DFT results

Compound & Functional & Result \\
\hline
GaAs containing 10^18 Zn atoms/cm³, grown at 875 °C and anion richness 0.45 (0 = anion-poor, 1 = anion-rich) & VASP (PBEsol with hybrid band edges) & log₁₀ of the free-hole density nh in cm⁻³ 17.93; acceptor depth 0.0223 eV; common logarithm of the solubility per cubic centimeter 19.98; supersaturation of the dopant -0.912 eV \\
Al-doped 4H-SiC (10^20.2 cm⁻³) grown at 2100 °C with an anion share of 0.8 & VASP (PBEsol with hybrid band edges) & log₁₀ of the free-hole density nh in cm⁻³ 17.71; supersaturation of the dopant -0.00436 eV \\